## PdIn4(101) [#125], 4.3 Å thick layer
r2SCAN results
work function: 4.11 eV

## Ni2Cu [#141]
EAM (force field) results
volume: 11.4 Å³ per atom

## As2Te3 [#12]
rVV10 results
lattice constant a: 7.210 Å
lattice constant b: 4.166 Å
lattice constant c: 10.13 Å
density: 5.980 g/cm³
mean distance to the nearest neighbour: 2.925 Å
mean distance from As to its 6 nearest neighbours: 2.975 Å
experiment: As2Te3 (monoclinic, C2/m): density = 6 g/cm³ (single crystal, 293 K)

## Pt2PdNi6(100) [#136], 15.3 Å thick layer
optPBE-vdW results
density of states within about 0.2 eV of the Fermi level: 1.583 states/eV per atom
spin polarisation near the Fermi level: -66.61 %
largest spin moment on one atom: 0.804 μB

## LiAs [#14]
PBEsol results
shortest distance between two atoms: 2.473 Å

## MoP [#156], Bi substitutional on Mo, 1 of 18 replaced
SCAN results
density of states within about 0.4 eV of the Fermi level: 0.376 states/eV per atom

## ordered Ga0.8Al0.2As0.2Sb0.8 [#44], neutral Al-on-Ga antisite (site 3 of 4), cell size N_atoms = 50
TASK results
calculated widest gap near the Fermi level: 1.000 eV
calculated gap between filled and empty levels: 1.000 eV

## VPdS2 [#187]
PBEsol results
density of states within about 0.2 eV of the Fermi level: 0.539 states/eV per atom
mean Fermi velocity: 3.184 10⁵ m/s
shear modulus (Hill average): 60.87 GPa
Young's modulus (Hill average): 158.1 GPa
elastic constant C11: 185.9 GPa
elastic constant C12: 59.03 GPa

## ordered Sn0.5Ge0.5Se0.5Te0.5 [#160]
PBEsol results
volume: 26.4 Å³ per atom

## Ba3SrTa2O9 [P-3m1], C substituting for O (6-fold site), 11.1% C
MGGAC results
remark: doubtful: differences from other cells or methods may come from unequal k-meshes, smearings or other settings
largest spin moment on one atom: 0.766 μB

## Mg7In2Ga2 [#12], Pb substitutional on In, 1 of 6 replaced
rev-vdW-DF2 results
density of states within about 0.4 eV of the Fermi level: 0.365 states/eV per atom

## In3Cu2Co2Sb3(11-20) [#156], 6.2 Å thick layer
BEEF-vdW results
density of states within about 0.2 eV of the Fermi level: 0.485 states/eV per atom

## Fe2CoPdNi2(100) [#12], 11.3 Å thick layer
PBEsol results
calculated band gap: 0.00 eV

## L21 MnCo2Si, Hf substitutional on Co, 1 of 16 replaced
HSE06 results
remark: doubtful: it includes the strain energy of another functional's geometry
substitution energy: 1.91 eV

## FrRbMnF6(110) [#216], 6.3 Å thick layer
HISS results
largest spin moment on one atom: 2.675 μB

## B5N4P [I-4]
PET-OMAD-S (machine-learned potential) results
shear modulus (Hill average): 280.0 GPa
Young's modulus (Hill average): 636.1 GPa
elastic constant C11: 614.0 GPa
elastic constant C12: 120.1 GPa
elastic constant C13: 139.3 GPa
elastic constant C33: 594.2 GPa

## CaYAuGe [#216]
HSE06 results
density of states within about 0.4 eV of the Fermi level: 0.268 states/eV per atom

## CuAg3Br2Cl6 [#8]
r2SCAN+D3(BJ) results
remark: doubtful: a missing or small moment may come from starting with too little spin, or none
calculated band gap: 0.00 eV

## Ba2AlTe4 [#11], As substitutional on Te (site 1 of 3), 1 of 16 replaced
PBEsol results
remark: doubtful
density of states within about 0.4 eV of the Fermi level: 0.244 states/eV per atom

## RbLi2AcBi2(11-20) [#164], 9.8 Å thick layer
HSE06 results
ionization potential: 3.57 eV

## Ba2Ag(101) [#139], 11.7 Å thick layer
r2SCAN results
surface energy: 0.54 J/m²

## KNa2Pb2Cl8 [P-1]
PBEsol+D3 results
density of states within about 0.4 eV of the Fermi level: 0.323 states/eV per atom

## MgCr2Te4 [#227]
r2SCAN results
lattice constant a: 11.63 Å

## ordered Rb2Se0.5Te0.5(11-20) [#166], 8.7 Å thick layer
PBEsol results
electron affinity: 1.99 eV